Computed values

At the r2SCAN+rVV10 level, SnSSe (S-Sn-Se from the top) on PtSe2 halfway between AbC AcB and AbC BaC stacking (registry given bottom first, anions in caps, strained to a shared lattice constant a) (remark: not checked against measurements) shows an E_tot − E_tot(AbC AcB stacking) of 11.91 meV per unit cell, a van der Waals gap (distance between facing atomic planes) of 3.250 Å and a potential step (top vacuum minus bottom vacuum) of -205.6 mV.

At the r2SCAN+rVV10 level, a ZrSSe-on-SnS2 heterobilayer at a fractional upper-layer shift of 7/12 of the long unit-cell diagonal from the AbC CbA registry, ZrSSe ordered Se-Zr-S bottom to top (upper-case anion and lower-case cation sites, lettered from below, strained to a common lattice, AbC AcB located at 1/3) (remark: not checked against measurements) shows an E_tot − E_tot(AbC AcB stacking) of 0.60 meV per unit cell, a van der Waals gap (distance between facing atomic planes) of 3.148 Å and a potential step (top vacuum minus bottom vacuum) of 3.0 mV.

At the rev-vdW-DF2 level, a bilayer of PtSSe (S-Pt-Se from the bottom) midway between AbC AcB and AbC BaC stacking (anion positions in capital letters, lowest atomic plane first) (remark: not checked against measurements; sensitive to the choice of valence shells) shows an E_tot − E_tot(AbC AcB stacking) of 21.96 meV per unit cell and a van der Waals gap (distance between facing atomic planes) of 2.942 Å.